DFT results

| Crystal | Symmetry | Case | Theory | Remark | Result |
|---|---|---|---|---|---|
| polar Pca2_1 HfO₂(111) slab between the (0001) faces of two cobalt electrodes shorted together | - | single-domain film of 6 cation planes, atomically sharp contacts to hcp cobalt strained to match it, polarization with respect to the cubic fluorite phase | PBEsol with a finer k-mesh on r2SCAN+rVV10 geometries | the same calculation in r2SCAN+rVV10 missed its lab check; an electrode reconstructed; includes any change in the interface's bonding | change in electron barrier height on polarisation reversal (pointing away from the electrode minus towards it) -0.10 eV |
| bixbyite In₂O₃ | - | Oᵢ-Ga_In complex, charge +1, spin 1/2, on the In site with 6 O at a mean 2.19 Å, about C1 symmetry, nucleus: O with 1 O at 1.32 Å, 1 Ga at 2.01 Å and 1 In at 2.43 Å, part of the defect and with the most spin | HSE06 | - | ¹⁷O A-tensor eigenvalue of smallest magnitude 48.4 MHz; principal component of A(¹⁷O) with the second-largest magnitude 51.4 MHz; ¹⁷O HFC principal value Aii (greatest in magnitude) -249 MHz; core-polarization contribution to the ¹⁷O isotropic hyperfine coupling constant 83.3 MHz |
| the gas-phase dissociative ionization e⁻ + SiEt(NMe2) → SiEt + NMe2⁺ (rearranged) + 2 e⁻ | - | - | r2SCAN-D4//ωB97X-D3(BJ) | not checked against measurements | thermodynamic threshold energy at 0 K 9.75 eV |
| MgZn7Se8 | F-43m | P on Se's site, an ordered alloy, on the 16e site with 3 Zn + 1 Mg neighbours at a mean 2.47 Å | HSE06 | a lower state may be missing; the host's gap may be too narrow; not checked against measurements | trap level Et − Ev (1+/0) 0.20 eV; trap depth Ec − Et (1+/0) 2.30 eV; trap level Et − Ev (0/1-) 0.69 eV; trap depth Ec − Et (0/1-) 1.81 eV |
| α-Al2O3 | R-3c | Ni on Al's site, charge -1, spin 1, about C3 symmetry, nucleus: Al with 6 O at 1.86 to 1.98 Å, 3.49 Å from the atom with the most spin, mean of 3 alike | HSE06 | the isotropic part lacks core polarization | smallest-magnitude principal component of A(²⁷Al) -0.15 MHz; ²⁷Al principal hyperfine constant Aii (middle in magnitude) -0.33 MHz; largest-magnitude principal component of A(²⁷Al) 1.18 MHz |
| amorphous-phase LaAlO₃ | - | reaction Al-O + H2 → Al-H + H-O of one molecule with one Al-O bond, single typical site, bond length 1.81 Å, target Al coordination: 5 O, leaving O coordination: 2 Al and 1 La, angles to the bond at O: 114°, 125° | r2SCAN+rVV10 | not checked against measurements; a learned potential made the glass; other bonds change too; the search is unsure in glasses with a metal | pre-reactive complex energy relative to the separated reactants (free molecule and empty glass) 0.90 eV |
| polar orthorhombic (Pca21) HfO₂ with Ag on 6.25% of the cation sites and compensating vacancies on 4.69% of the O sites | - | at zero stress, single quasirandom Hf₃₀Ag₂O₆₁ supercell without domain walls, tensor axes: 1 long axis, 3 along P (P = 0 in fluorite) | LDA | not checked against measurements | clamped-film piezoelectric coefficient d33,f along c -1.33 pm/V |
| Si₀.₅Ge₀.₅(100)(2×1) with two Cl per dimer (one on each atom) | - | etch step (*Si)SiCl3 → *SiCl + SiCl2(g) (SiCl2 leaving; once the site has reacted with 2 Cl2), at the Si coordinated before reaction to three Cl (2.05, 2.05, 2.06 Å) and one Si (2.46 Å), the 2.06 Å and 2.46 Å bonds breaking, 1.22 nm² cell | RPBE//r2SCAN+rVV10 | r2SCAN+rVV10 missed its lab check on desorption; includes the strain of a crowded layer; may include the relief of strain in an etched pit; one random arrangement of the alloy | ΔE for the reaction giving separated products -0.51 eV; energy required to desorb the volatile reaction product -0.61 eV |
| gas-phase reaction between Ta(CH₃)₃Cl₂ and CH₃ yielding Ta(CH₃)₃Cl and CH₃Cl by abstraction | - | - | r2SCAN-D4//ωB97X-D3(BJ) | the same calculation in ωB97M-V missed its lab check on transition metals' reaction enthalpies; strong spin-orbit coupling is left out | ΔrH(298 K) 95.2 kJ mol⁻¹ |
| Si at the Σ3 [1-10] symmetric tilt grain boundary with (111) boundary plane in bcc W | - | interstitial occupancy, solute areal density of 1.44×10¹⁴ cm⁻² | r2SCAN + Landauer transport | this method missed its lab check on pure metals' clean boundaries; the functionals differ widely on the added resistance; may not be converged | increase in resistance-area product over the clean boundary -0.080 fΩ m²; specific resistance 1.39 fΩ m²; mean electron reflectivity 54.0 %; G/A (Landauer) 0.3890 ×10¹⁵ S/m² |
| Si₃H₈* dissociation into SiH₃SiHSiH₃* and H* on the Si-terminated (112) surface of tetragonal MoSi₂ with 6.5 preadsorbed Br atoms per nm² | - | A = 1.24 nm² | harmonic transition-state theory on optB88-vdW//rev-vdW-DF2 | the same calculation in rev-vdW-DF2 missed its lab check on clean surfaces' barriers; the surface itself rearranges; the layer has a lower arrangement that the search missed; the layer rearranges into a higher form than its reference, and a lower one may exist | log10 k_fwd (s⁻¹) at 200 °C -1.8; log10 k_fwd (s⁻¹) at 300 °C 0.5; log10 k_fwd (s⁻¹) at 400 °C 2.2 |
| Si₄₄O₆₆ model of amorphous SiOₓ with x = 1.5 | - | reaction Si-Si + HCl → Si-Cl + H-Si of one molecule with one Si-Si bond, cleaving one typical 2.33 Å bond, attacked Si center with 3 O and 1 Si ligands, leaving Si with 1 O and 3 Si, angles to the bond at the leaving atom 104°, 108° and 114° | r2SCAN+rVV10 | barely checked against measurements; the glass is a bond-switching model; other bonds change too; probably about 0.2 eV too low, to judge by coupled cluster on molecules | reaction barrier measured from the free molecule and the empty glass 1.53 eV; barrier height from the molecule's lowest-energy configuration adjacent to the bond 1.76 eV |